DFT results

Q: What does HSE06 give for Li$_7$TlAg$_{32}$F$_{40}$ in P1?
A: The computed energy band gap is 1.63 eV.

Q: What does r2SCAN give for the (001) surface of Y3Zr2PbSn2 in Cmcm (remark: on (001), next to Zr)?
A: The ΔE‡_diss from CH$_4$(g) (r²SCAN) is 0.40 eV, the r2SCAN activation energy for dissociation of adsorbed CH$_4$ is 0.62 eV and the r2SCAN transition-state energy for CH$_4$ dissociation is 0.40 eV.

Task: estimate the r2SCAN result for Ti$_4$AlGeSi$_6$ in P$\bar{1}$.
Answer: volume 14.5 Å3/atom

Q: What does r2SCAN give for Cs$_2$Cd$_3$Te$_4$ (001) in Ibam?
A: The E$_{surf}$ is 0.18 J m⁻².